Computed values

free-standing ZrO₂ slab (parent phase: monoclinic P21/c, orientation: (001), cation layers: 6), adsorbate density 2 HCl/27 Å² on each face by one-shot HSE06 on r2SCAN+rVV10 orbitals and geometries (remark: this method missed its lab check; sensitive to the arrangement of H; the k-mesh can miss a band edge) → ionisation energy (from the bulk band edge, mean of both faces) 9.73 eV
(111)-cut slab of cubic HfO₂ (P-43m) with 5 cationic layers and vacuum on both sides, in-plane lattice relaxed, with areas as cut, bare, held to its symmetry by one-shot HSE06 on r2SCAN+rVV10 orbitals and geometries (remark: this method missed its lab check; keeps its phase only while its symmetry is held; the k-mesh can miss a band edge) → ionisation energy (from the bulk band edge, face with the higher vacuum level) 8.61 eV, ionisation energy (from the bulk band edge, face with the lower vacuum level) 8.02 eV